Crystal & Symmetry & Method & Remark & Result \\
\hline
Rb₃K₃PuI₈ & R3̄m & r²SCAN+U & - & energy above hull (E_hull) 2 meV/atom; mass per unit volume 3.61 g/cm^3 \\
PbHg₃Br₈ & C2/m & r²SCAN+rVV10 & - & formation enthalpy -0.64 eV atom⁻¹ \\
BaHfN₂ & P4/nmm & DFT (r2SCAN) & - & 5p-projected electron count per Ba site in the occupied bands 5.9; barycentre of the filled part of the Ba 5p band referenced to the valence band edge Ev -12.23 eV; 5d-projected electron count per Hf site in the occupied bands 2.2; barycentre of the filled part of the Hf 5d band referenced to the valence band edge Ev -2.78 eV; 2p-projected electron count per N site in the occupied bands 4.4; barycentre of the filled part of the N 2p band referenced to the valence band edge Ev -1.88 eV \\
Zr3Pt2AuAl3 & P-62m & DFT (r2SCAN) & - & Zr 4d projected DOS at the Fermi level (states/eV per Zr atom) 0.73; Pt 5d projected DOS at the Fermi level (states/eV per Pt atom) 0.20; Au 5d projected DOS at the Fermi level (states/eV per Au atom) 0.071; Al 3p projected DOS at the Fermi level (states/eV per Al atom) 0.22 \\
La₄SbTeSe₂ & Imma & r²SCAN+rVV10 & - & 5d-projected electron count per La site in the occupied bands 2.1; 4f-projected electron count per La site in the occupied bands 0.2; band center ε_4f − EF of occupied La states -2.13 eV; 5s-projected electron count per Sb site in the occupied bands 1.5; band center ε_5s − EF of occupied Sb states -9.31 eV; 5p-projected electron count per Sb site in the occupied bands 3.7 \\
TaWGe & P6̄2m & DFT (r2SCAN) & - & ε2^inter(0.5 eV) 52; ε2^inter(0.75 eV) 31; ε2^inter(1 eV) 24; ε2^inter(1.25 eV) 24; ε2^inter(1.5 eV) 27; ε2^inter(2 eV) 30 \\
Hf₄GeAs₃ & P3̄m1 & DFT (r2SCAN) & - & formation enthalpy -1.05 eV atom⁻¹ \\
PbCrO3 & Pm-3m & r²SCAN+U & - & magnetic moment per atom 0.40 μB/atom \\
Zr₄Cu₃Zn & P4/mmm & DFT (r2SCAN) & - & saturation magnetisation μ_0M_s 0.23 T; electron spin polarisation at εF -40 % \\
Ca₃SbP & Cmcm & r²SCAN+rVV10 & - & calculated bandgap 0.79 eV \\
Sc₂Pd₃Cu₄ & C2/m & DFT (r2SCAN) & - & calculated bandgap 0.00 eV \\
SrTl₃ & Pm3̄m & DFT (r2SCAN) & - & principal EFG component Vzz at the Sr site 0.00 ×10²¹ V/m²; principal EFG component Vzz at the Tl site 16.2 ×10²¹ V/m²; ηQ(Tl) 0.00 \\
NbPdZn₂ & P4/mmm & DFT (r2SCAN) & - & principal EFG component Vzz at the Nb site 7.24 ×10²¹ V/m²; ηQ(Nb) 0.00; absolute value of eQV_zz/h at the niobium nucleus 56.0 MHz; maximum niobium nuclear quadrupole resonance (NQR) frequency 9.34 MHz; principal EFG component Vzz at the Pd site 1.93 ×10²¹ V/m²; ηQ(Pd) 0.00 \\
La₄SiTeS₂ & P2/m & r²SCAN+rVV10 & - & ħω_p (intraband, unscreened) 3.34 eV; smallest principal value of unscreened ħω_p 2.92 eV; energy of the lowest plasmon mode 11.38 eV; total solar absorptance of an opaque surface 62 %; fraction of daylight transmitted by a 10-nm-thick film 57 %; width of the photon-energy range with hyperbolic dispersion 0.00 eV \\
Sr₃Pt₄In₇ & C2/m & DFT (r2SCAN) & - & average QTAIM charge of Sr 1.39 e; average QTAIM charge of Pt -1.43 e; average QTAIM charge of In 0.22 e \\
CaAg₃O₄ & Pm3̄n & DFT (r2SCAN) & - & wavelength of the dip in R(λ) 680 nm; reflectance at the dip 2 % \\
AgCuGe₂Te₄ & Fmm2 & r²SCAN+rVV10 & - & CIELAB lightness L* 65; a* value 2; yellowness (b*) -2; chroma in the CIE L*a*b* colour space 3 \\
Co₄AlSe₈ & F4̄3m & DFT (r2SCAN) & - & R(450 nm) 32 %; R(550 nm) 40 %; R(633 nm) 42 %; R(650 nm) 41 % \\
Cs₃Sm₂AcTe₆ & C2/m & r²SCAN+rVV10 & 4f levels left out & energy above hull (E_hull) 6 meV/atom; mass per unit volume 5.58 g/cm^3; formation enthalpy with spin-orbit coupling -1.691 eV atom⁻¹ \\
CsBa2Ti2F11 & I-4m2 & hybrid DFT (HSE06) & - & largest unsigned sphere-projected magnetic moment among titanium sites 0.72 μ_B \\
MoMnFe₂ & F4̄3m & DFT (r2SCAN) & - & unscreened plasma frequency 4.71 eV; vF,rms 3.81 ×10⁵ m/s; electrical resistivity times electron MFP 9.90 ×10⁻¹⁶ Ω m²; degree of transport spin polarisation -5 % \\
CeCo₄B & P6/mmm & DFT (r2SCAN) & - & CIELAB lightness L* 81; a* value 0.00; yellowness (b*) 1; chroma in the CIE L*a*b* colour space 1 \\
ZnMoO4 & C2/c & r²SCAN+rVV10 & - & absolute value of eQV_zz/h at the molybdenum nucleus 6.58 MHz; maximum molybdenum nuclear quadrupole resonance (NQR) frequency 1.83 MHz \\
SrCa₂N & R3̄m & r²SCAN+rVV10 & - & electronic DOS at the Fermi energy 0.55 per eV per atom \\
La₂FeC₄ & Ibam & DFT (r2SCAN) & - & La 5d projected DOS at the Fermi level (states/eV per La atom) 0.31; La 4f projected DOS at the Fermi level (states/eV per La atom) 0.092; Fe 3d projected DOS at the Fermi level (states/eV per Fe atom) 0.89; C 2p projected DOS at the Fermi level (states/eV per C atom) 0.22 \\
(C₈H₁₂N₂)(C₂H₂O₄) & P1̄ & r²SCAN+rVV10 & - & effective mass of holes at an angle of 8° to [011̄] 1.8 m_0; mh at 23° to [100] 16 m_0; effective mass of holes at an angle of 12° to [11̄1̄] 33 m_0 \\
AgCrI4 & C2/m & r²SCAN+U+rVV10 & - & volume per atom 32.4 A^3/atom \\
LuCoO3 perovskite & Pnma & hybrid DFT (HSE06) & - & calculated minimum direct band gap 3.28 eV; calculated band gap with SOC 3.21 eV \\
La₂ScTiS₆ & P2₁/c & DFT (r2SCAN) & - & incompressibility 81 GPa \\
Sr₂TiPd₃As₄ & P4̄m2 & DFT (r2SCAN) & - & elastic modulus c11 136 GPa; elastic modulus c12 53.4 GPa; elastic modulus c13 76.5 GPa; elastic modulus c33 127 GPa; elastic modulus c44 32.4 GPa; elastic modulus c66 27.3 GPa \\
KPu(PO₄)₂ & C2/m & DFT (r2SCAN) & - & modulus of the Pu atomic spin moment with SO coupling 2.62 μ_B; net spin magnetisation including spin-orbit coupling 2.85 μB per formula unit \\
Hf₃Ni₇P₄ & C2/m & DFT (r2SCAN) & - & electronic DOS at the Fermi energy 0.40 per eV per atom \\